| crystal | space group | system | method | remark | result |
|---|---|---|---|---|---|
| (201)-oriented ordered Ta0.25Nb0.75C surface | No. 65 | - | RPBE | - | adsorption energy of H by RPBE 0.19 eV |
| GeS | No. 26 | - | r²SCAN | - | shear modulus 14 GPa; Young's modulus 33 GPa |
| CoHf(BO3)2 | No. 148 | ion: Cu, by: interstitial, directions: 1 | r²SCAN (on a learned potential's structures, which DFT didn't relax again where its forces were small, with any size correction from that potential's own relaxations) | - | migration barrier for interstitial Cu along the easiest path 0.82 eV |
| ordered Mg0.7Zn0.3O | No. 47 | - | derived from a search for surface states (r²SCAN) | may differ on a face or cut of like energy | share of the crystal's semilocal gap that the face keeps 88 % |
| Hg4CdTe5 | P3m1 | interstitial Cu | r²SCAN+rVV10 | - | binding energy of one added Cu atom -1.35 eV; volume that one added Cu atom takes up 13.3 Å³; change of the cell's net moment with one Cu atom added 0.00 μB |
| YScSiS | Cmcm | - | r²SCAN | - | density 4.10 g/cm³; energy above competing phases -3 meV/atom; cohesive energy 5.54 eV/atom; states at Fermi level 0.43 per eV per atom |
| Ca3AgO | Pm-3m | (211) surface | r²SCAN | - | surface energy 0.7 J/m² |
| BaSrC3 | No. 11 | - | r²SCAN+rVV10 | - | density 4.65 g/cm³; energy above competing phases 32 meV/atom; cohesive energy 5.60 eV/atom |